| Formula | Symmetry | Case | Method | Solution energy of Cu relative to its pure element [eV] | Enthalpy of dissolution per Cu atom at saturation [eV] | Change in supercell volume due to one Cu atom [Å³] | Enthalpy of solution at saturation relative to that from the pure element [eV] |
|---|---|---|---|---|---|---|---|
| Ta6CN | P-31c | dilute limit of Cu doping | r²SCAN | 1.55 | 1.70 | -3.2 | 0.15 |
| Na7Li | Fm-3m | dilute limit of Cu doping | r²SCAN | 1.27 | 1.34 | -57.1 | 0.07 |